DFT results

With ωB97M-V//ωB97X-D3(BJ), we obtain for the gas-phase dissociative ionization e⁻ + SnCl2(NEtMe) → SnCl(NEtMe)⁺ + Cl + 2 e⁻ (remark: not checked against measurements) a thermochemical threshold E_th(0 K) of 10.01 eV.